Relaxed structures from a DFT study of Si on As's site at the Al core of the 30° Shockley partial in AlAs (F-43m)

They can include metastable forms and reference structures, such as a clean host or a free molecule. Learned potentials proposed many of the starting structures, and made any amorphous part.

The defect in the dipole's cell (Al288As287Si, charge +1), relaxed in r2SCAN:
576
Lattice="21.4726 -19.6914 0.9582 20.3661 19.6914 -0.876 0 0 16.0645" pbc="T T T"
As 12.513 9.414 -0.374
Al 14.849 10.228 -0.259
Al 28.768 10.236 -0.314
As 17.218 6.14 -0.204
As 24.184 6.133 -0.166
Al 19.541 6.953 -0.169
Al 26.491 6.956 -0.214
As 19.512 9.41 -0.19
As 26.462 9.409 -0.23
Al 21.832 10.225 -0.182
As 14.874 12.693 -0.244
As 21.832 12.683 -0.155
Al 17.205 13.515 -0.169
Al 24.146 13.5 -0.182
As 21.943 2.855 -0.081
Al 17.287 3.686 -0.134
Al 24.248 3.677 -0.097
As 17.266 15.977 -0.095
As 24.168 15.958 -0.111
Al 19.6 16.809 -0.063
Al 15.241 0.417 0.041
Al 22.071 0.4 0.042
As 12.995 -0.46 0.125
Al 26.893 -2.876 0.247
Al 13.015 -2.923 0.278
As 29.337 -6.961 0.39
As 31.69 -3.612 0.393
Al 10.743 -6.306 0.461
Al 31.667 -6.101 0.48
As 10.778 -3.895 0.466
As 8.401 -7.015 0.589
Al 6.1 -2.901 0.704
Al 34.05 -2.812 0.794
As 6.148 -0.429 0.842
Al 3.909 0.444 0.943
As 41.25 -0.417 1.033
Al 38.942 0.413 1.073
As 34.189 -0.358 1.162
As 4.237 2.886 1.196
Al 6.597 3.685 1.266
As 6.653 6.146 1.37
Al 34.544 3.763 1.461
As 34.584 6.209 1.506
Al 8.999 6.931 1.554
Al 11.346 10.259 1.61
As 11.441 2.818 1.663
As 32.235 3.026 1.65
As 13.707 6.137 1.71
Al 29.945 7.027 1.679
As 29.936 9.466 1.683
As 9.596 -0.614 1.752
Al 13.764 3.679 1.785
As 20.707 6.134 1.848
As 27.658 6.152 1.788
Al 23.023 6.95 1.843
Al 16.039 6.953 1.789
As 16.022 9.412 1.76
As 22.991 9.406 1.824
Al 18.349 10.231 1.814
Al 25.304 10.222 1.787
As 18.362 12.692 1.84
As 25.297 12.677 1.811
As 18.46 2.861 1.898
As 25.413 2.859 1.918
Al 20.776 3.678 1.916
Al 27.708 3.696 1.866
Al 20.685 13.511 1.862
As 20.737 15.972 1.938
Al 23.056 16.805 1.923
As 30.07 -0.434 1.981
As 16.311 -0.413 2.104
As 23.244 -0.425 2.063
Al 11.786 0.404 2.052
Al 18.615 0.41 2.063
Al 25.54 0.404 2.053
As 18.753 -16.817 2.184
Al 21.071 -15.987 2.151
As 21.141 -13.527 2.236
Al 23.465 -12.709 2.249
As 21.076 -3.693 2.186
Al 16.44 -2.87 2.211
Al 23.391 -2.879 2.195
Al 16.529 -12.683 2.298
As 16.53 -10.229 2.326
As 23.489 -10.248 2.28
Al 18.845 -9.418 2.281
Al 25.816 -9.437 2.326
As 18.821 -6.962 2.267
As 25.808 -6.975 2.3
Al 14.181 -6.161 2.348
Al 21.137 -6.149 2.252
As 14.14 -3.703 2.306
As 28.092 -3.698 2.287
Al 30.412 -2.845 2.325
Al 32.211 0.665 2.295
Al 28.135 -6.159 2.373
Al 9.562 -3.014 2.392
As 30.495 -10.281 2.47
Al 11.893 -9.442 2.463
As 11.88 -6.996 2.494
As 32.839 -6.951 2.517
Al 7.239 -6.207 2.61
Al 35.183 -6.16 2.71
As 7.252 -3.756 2.663
Al 7.497 0.415 2.73
As 35.239 -3.696 2.783
Al 37.593 -2.884 2.882
As 2.836 -0.422 2.956
Al 0.544 0.421 2.999
As 37.813 -0.428 3.075
Al 35.516 0.383 3.142
As 7.818 2.824 3.26
As 35.667 2.862 3.421
Al 33.433 7.009 3.534
Al 10.188 3.59 3.604
As 10.181 6.073 3.591
As 12.513 9.413 3.641
Al 31.143 3.83 3.695
As 31.105 6.261 3.673
Al 12.51 6.937 3.695
Al 28.776 10.251 3.707
As 14.944 2.856 3.833
As 17.212 6.133 3.813
Al 19.536 6.951 3.848
Al 26.498 6.965 3.8
As 19.513 9.411 3.826
As 26.469 9.419 3.787
Al 14.848 10.229 3.755
Al 21.833 10.23 3.834
As 14.87 12.694 3.77
Al 24.16 13.512 3.834
As 21.95 2.858 3.936
As 28.892 2.862 3.853
Al 17.276 3.675 3.886
Al 24.254 3.681 3.919
As 24.191 6.137 3.852
As 21.843 12.691 3.861
Al 17.203 13.509 3.851
As 17.26 15.97 3.932
As 24.213 15.976 3.904
Al 28.998 0.388 4.027
Al 19.591 16.803 3.959
As 19.8 -0.418 4.069
As 26.698 -0.424 4.083
Al 15.086 0.409 4.078
Al 22.098 0.404 4.064
As 22.222 -16.81 4.152
Al 17.604 -15.988 4.207
Al 24.553 -15.983 4.168
As 17.609 -3.693 4.215
As 24.574 -3.699 4.223
Al 19.915 -2.873 4.186
As 12.748 -0.427 4.189
As 17.67 -13.524 4.288
As 24.626 -13.523 4.259
Al 19.986 -12.702 4.253
Al 26.96 -12.71 4.326
As 20.001 -10.241 4.286
As 26.995 -10.245 4.346
Al 15.377 -9.422 4.347
Al 22.322 -9.427 4.284
As 15.354 -6.97 4.339
As 22.305 -6.967 4.268
Al 24.63 -6.157 4.295
Al 17.663 -6.149 4.277
Al 12.957 -2.881 4.299
Al 26.894 -2.875 4.263
As 13.069 -10.244 4.438
As 29.345 -6.952 4.402
As 31.706 -3.592 4.39
Al 29.33 -9.431 4.453
Al 10.687 -6.143 4.486
Al 31.674 -6.087 4.49
As 10.643 -3.654 4.497
As 8.393 -6.989 4.609
Al 6.171 -2.899 4.716
Al 34.091 -2.86 4.796
As 6.431 -0.433 4.809
Al 4.089 0.413 4.93
Al 32.294 0.67 4.895
As 41.226 -0.424 5.066
Al 38.94 0.418 5.115
As 34.438 -0.445 5.188
As 4.265 2.87 5.203
Al 6.613 3.675 5.265
As 6.662 6.139 5.374
Al 34.582 3.771 5.452
As 34.599 6.215 5.519
Al 9.003 6.932 5.562
Al 11.345 10.26 5.624
As 11.396 2.788 5.704
As 32.298 2.999 5.669
As 13.694 6.118 5.729
Al 29.95 7.017 5.696
As 29.938 9.459 5.702
Al 13.739 3.654 5.811
Al 27.719 3.691 5.842
As 27.661 6.149 5.8
Al 16.029 6.943 5.805
As 16.018 9.405 5.774
As 22.988 9.406 5.839
Al 18.346 10.226 5.83
Al 25.301 10.22 5.802
As 25.29 12.673 5.833
As 18.463 2.862 5.911
As 25.422 2.859 5.932
Al 20.777 3.68 5.929
As 20.707 6.135 5.863
Al 23.021 6.951 5.855
As 18.363 12.687 5.857
Al 20.686 13.51 5.876
Al 23.061 16.809 5.927
As 30.308 -0.36 6.027
Al 18.624 0.41 6.048
As 20.741 15.971 5.95
As 16.327 -0.42 6.058
As 23.256 -0.421 6.094
Al 25.557 0.404 6.078
As 18.753 -16.812 6.198
Al 21.071 -15.981 6.169
As 21.081 -3.69 6.209
Al 16.439 -2.875 6.21
Al 23.397 -2.877 6.214
As 21.142 -13.521 6.253
Al 16.541 -12.677 6.311
Al 23.464 -12.698 6.265
As 16.535 -10.224 6.347
As 23.493 -10.238 6.295
Al 18.85 -9.415 6.3
Al 25.822 -9.426 6.343
As 18.823 -6.958 6.289
As 25.821 -6.961 6.316
Al 14.185 -6.167 6.346
Al 21.14 -6.147 6.271
As 14.141 -3.711 6.283
As 28.127 -3.672 6.294
Al 30.454 -2.806 6.33
Al 11.656 0.39 6.271
Al 11.893 -9.446 6.443
As 11.881 -7.003 6.439
Al 28.151 -6.14 6.385
As 30.496 -10.281 6.483
As 32.837 -6.95 6.53
Al 7.232 -6.215 6.64
Al 9.534 -3.01 6.63
Al 35.185 -6.176 6.735
As 7.229 -3.77 6.718
As 35.241 -3.713 6.813
Al 37.592 -2.886 6.91
As 2.868 -0.415 6.908
Al 0.571 0.422 6.983
Al 7.364 0.439 6.953
As 37.819 -0.426 7.128
Al 35.551 0.452 7.168
As 9.538 -0.605 7.252
As 7.779 2.858 7.297
As 35.69 2.901 7.437
Al 33.435 7.023 7.539
Al 10.164 3.607 7.634
As 10.172 6.085 7.608
Al 31.133 3.77 7.671
As 31.124 6.214 7.682
Al 12.506 6.939 7.71
As 12.511 9.414 7.655
Al 28.767 10.235 7.722
As 14.965 2.859 7.846
As 17.215 6.142 7.828
Al 26.492 6.955 7.809
As 19.51 9.412 7.843
As 26.462 9.408 7.801
Al 14.85 10.222 7.772
Al 21.83 10.227 7.85
As 14.875 12.685 7.79
As 21.945 2.856 7.95
As 28.873 2.889 7.867
Al 17.284 3.688 7.898
Al 24.251 3.679 7.926
As 24.184 6.134 7.866
Al 19.538 6.955 7.863
As 21.831 12.685 7.88
Al 17.206 13.509 7.868
Al 24.144 13.501 7.852
As 24.167 15.959 7.924
Al 29.075 0.445 7.992
As 17.269 15.971 7.954
Al 19.604 16.806 7.977
As 19.766 -0.414 8.088
As 26.778 -0.415 8.087
Al 15.237 0.417 8.073
Al 22.076 0.402 8.078
As 22.23 -16.809 8.162
Al 17.634 -15.975 8.23
Al 24.562 -15.984 8.174
As 17.592 -3.686 8.232
As 24.592 -3.688 8.237
Al 19.903 -2.869 8.202
As 12.993 -0.46 8.157
As 17.68 -13.515 8.306
As 24.63 -13.524 8.267
Al 19.995 -12.696 8.271
Al 26.966 -12.72 8.336
As 20.009 -10.236 8.302
Al 22.329 -9.421 8.302
As 22.315 -6.961 8.284
Al 17.653 -6.144 8.294
Al 24.639 -6.149 8.309
Al 13.014 -2.923 8.31
Al 26.918 -2.872 8.269
As 26.996 -10.252 8.36
Al 15.368 -9.415 8.362
As 15.34 -6.96 8.358
As 29.341 -6.957 8.418
As 31.692 -3.608 8.41
As 13.05 -10.219 8.451
Al 29.329 -9.436 8.468
Al 10.742 -6.306 8.494
Al 31.671 -6.103 8.511
As 10.777 -3.895 8.499
As 8.4 -7.015 8.624
Al 6.099 -2.9 8.738
Al 34.064 -2.896 8.816
As 6.147 -0.427 8.877
Al 3.907 0.444 8.98
As 34.362 -0.434 9.122
As 41.28 -0.422 9.081
Al 38.986 0.417 9.141
As 4.234 2.886 9.23
Al 6.595 3.684 9.299
As 6.652 6.144 9.402
Al 34.614 3.785 9.477
As 34.594 6.222 9.527
Al 8.998 6.929 9.585
Al 11.344 10.253 9.642
Al 32.328 0.643 9.718
As 11.439 2.818 9.695
As 32.291 3.031 9.704
As 13.705 6.137 9.741
Al 29.954 7.007 9.699
As 29.94 9.45 9.713
As 9.595 -0.614 9.784
Al 13.762 3.679 9.817
As 27.66 6.155 9.814
Al 16.037 6.954 9.823
As 16.02 9.413 9.796
Al 18.347 10.23 9.849
Al 25.302 10.222 9.816
As 25.296 12.677 9.843
As 18.457 2.862 9.929
As 25.415 2.859 9.941
Al 20.773 3.68 9.944
Al 27.702 3.702 9.867
As 20.704 6.135 9.879
Al 23.019 6.952 9.871
As 22.989 9.408 9.855
As 18.361 12.691 9.879
Al 20.684 13.51 9.898
As 20.736 15.97 9.978
Al 23.055 16.804 9.959
As 16.306 -0.414 10.135
As 23.27 -0.42 10.089
As 30.209 -0.411 10.102
Al 11.785 0.404 10.085
Al 18.609 0.41 10.092
Al 25.574 0.406 10.068
As 18.768 -16.811 10.222
Al 21.084 -15.982 10.187
As 21.085 -3.688 10.217
Al 16.438 -2.87 10.242
Al 23.401 -2.876 10.224
As 21.147 -13.521 10.27
Al 16.544 -12.676 10.328
Al 23.471 -12.704 10.281
As 23.494 -10.242 10.312
Al 18.851 -9.414 10.313
As 18.825 -6.958 10.298
As 25.817 -6.966 10.332
Al 21.142 -6.145 10.283
As 14.139 -3.705 10.338
As 28.116 -3.681 10.316
As 16.535 -10.224 10.357
Al 25.821 -9.43 10.358
Al 14.181 -6.163 10.379
Al 28.147 -6.152 10.405
Al 9.562 -3.014 10.424
Al 30.457 -2.879 10.382
As 30.492 -10.285 10.502
Al 11.894 -9.446 10.492
As 11.879 -7 10.525
As 32.835 -6.959 10.55
Al 7.237 -6.205 10.642
Al 35.181 -6.175 10.746
As 7.252 -3.755 10.695
As 35.225 -3.719 10.831
Al 7.498 0.415 10.764
Al 37.573 -2.885 10.921
As 2.838 -0.423 10.998
As 37.786 -0.421 11.106
Al 0.547 0.42 11.052
Al 35.504 0.453 11.211
As 7.818 2.824 11.293
As 35.693 2.914 11.458
Al 10.188 3.59 11.636
As 10.181 6.073 11.623
Al 33.442 7.003 11.565
Al 31.096 3.804 11.729
As 31.115 6.233 11.697
Al 12.51 6.936 11.727
As 12.511 9.412 11.674
Al 28.776 10.249 11.731
As 17.211 6.133 11.846
Al 26.493 6.967 11.825
As 26.468 9.42 11.815
Al 14.845 10.231 11.792
As 14.864 12.697 11.813
As 14.944 2.857 11.865
As 28.848 2.89 11.886
Al 17.275 3.676 11.918
Al 24.247 3.683 11.941
As 24.187 6.139 11.878
Al 19.535 6.951 11.88
As 19.513 9.41 11.859
Al 21.833 10.228 11.866
As 21.843 12.689 11.894
Al 17.196 13.514 11.885
Al 24.16 13.51 11.867
As 24.215 15.975 11.937
As 21.945 2.858 11.961
As 17.247 15.977 11.97
Al 19.58 16.804 11.994
As 19.797 -0.419 12.092
As 26.723 -0.425 12.106
Al 15.084 0.409 12.11
Al 22.094 0.404 12.079
Al 28.998 0.447 12.08
As 22.222 -16.811 12.192
Al 17.634 -15.966 12.247
Al 24.552 -15.984 12.204
As 17.608 -3.694 12.246
Al 19.915 -2.873 12.215
As 12.747 -0.428 12.221
As 17.679 -13.508 12.324
As 24.624 -13.525 12.293
Al 19.995 -12.693 12.287
As 20.005 -10.234 12.319
Al 22.327 -9.422 12.317
As 22.309 -6.962 12.3
Al 17.663 -6.15 12.308
Al 24.634 -6.154 12.327
As 24.582 -3.693 12.254
Al 12.957 -2.881 12.331
Al 26.906 -2.881 12.295
Al 26.957 -12.715 12.359
As 26.989 -10.251 12.379
Al 15.376 -9.424 12.378
As 15.353 -6.972 12.37
As 29.33 -6.968 12.438
As 31.681 -3.643 12.443
As 13.068 -10.251 12.467
Al 29.323 -9.443 12.487
Al 10.687 -6.145 12.517
Al 31.659 -6.122 12.531
As 10.644 -3.656 12.529
As 8.393 -6.991 12.637
Al 6.172 -2.899 12.749
Al 34.04 -2.841 12.826
As 6.434 -0.433 12.843
Al 4.092 0.412 12.967
Si 34.272 -0.428 13.094
As 41.193 -0.421 13.105
Al 38.893 0.412 13.166
As 4.266 2.869 13.237
Al 6.614 3.674 13.299
As 6.662 6.138 13.407
Al 34.589 3.772 13.507
Al 32.265 0.66 13.636
As 34.588 6.215 13.559
Al 9.003 6.929 13.596
As 11.397 2.788 13.736
As 32.255 3.056 13.729
Al 29.946 7.017 13.722
As 29.937 9.458 13.724
Al 11.345 10.256 13.66
Al 13.741 3.654 13.844
As 13.694 6.119 13.762
As 27.652 6.161 13.829
Al 16.03 6.944 13.839
As 16.017 9.406 13.808
Al 25.302 10.218 13.834
As 18.464 2.861 13.942
Al 27.684 3.71 13.895
As 20.708 6.133 13.894
Al 23.022 6.949 13.888
As 22.99 9.404 13.871
Al 18.345 10.227 13.863
As 18.362 12.688 13.887
As 25.292 12.671 13.864
Al 20.685 13.51 13.908
As 25.4 2.859 13.957
Al 20.778 3.678 13.96
As 20.74 15.971 13.98
Al 23.06 16.809 13.958
As 16.327 -0.421 14.088
As 23.236 -0.426 14.108
As 30.162 -0.399 14.12
Al 18.624 0.409 14.076
Al 25.529 0.405 14.09
As 18.746 -16.816 14.243
Al 21.065 -15.984 14.208
As 21.077 -3.692 14.238
Al 16.439 -2.875 14.241
Al 23.392 -2.88 14.243
As 21.138 -13.523 14.288
Al 16.536 -12.678 14.349
Al 23.461 -12.701 14.3
As 23.489 -10.241 14.329
Al 18.847 -9.416 14.333
As 18.821 -6.96 14.32
Al 21.138 -6.149 14.303
As 14.141 -3.712 14.315
As 28.108 -3.683 14.339
Al 11.658 0.39 14.303
As 16.531 -10.226 14.381
Al 25.818 -9.431 14.377
As 25.813 -6.967 14.35
Al 14.185 -6.168 14.379
Al 28.142 -6.152 14.424
Al 30.443 -2.859 14.391
As 30.495 -10.285 14.516
Al 11.893 -9.45 14.476
As 11.882 -7.006 14.47
As 32.835 -6.958 14.569
Al 7.233 -6.217 14.67
As 7.231 -3.771 14.749
Al 9.536 -3.011 14.662
Al 35.176 -6.153 14.774
As 35.211 -3.691 14.852
Al 37.558 -2.871 14.94
As 2.861 -0.415 14.939
Al 0.561 0.419 15.011
Al 7.368 0.439 14.985
As 37.692 -0.406 15.151
Al 35.359 0.447 15.182
As 9.541 -0.605 15.284
As 7.781 2.858 15.33
As 35.658 2.895 15.495
As 10.173 6.085 15.642
Al 33.427 7.021 15.588
Al 10.166 3.608 15.667
As 31.103 6.246 15.718
Al 12.507 6.939 15.744
Al 31.082 3.811 15.756
As 14.968 2.858 15.879
As 28.832 2.894 15.899
As 19.763 -0.416 16.117
As 26.677 -0.424 16.111
Al 28.944 0.447 16.067
As 22.228 -16.813 16.196
Al 24.56 -15.986 16.207
Al 19.901 -2.871 16.233
Al 17.603 -15.982 16.267
As 17.669 -13.521 16.342
As 24.628 -13.526 16.3
Al 19.985 -12.701 16.305
As 20.002 -10.242 16.335
Al 22.323 -9.427 16.335
As 22.306 -6.968 16.316
Al 24.629 -6.157 16.344
Al 17.652 -6.145 16.326
As 17.59 -3.688 16.264
As 24.574 -3.698 16.27
Al 26.964 -12.722 16.369
As 26.994 -10.255 16.393
Al 15.365 -9.416 16.397
As 15.338 -6.961 16.39
As 13.048 -10.22 16.487
Al 29.328 -9.439 16.501
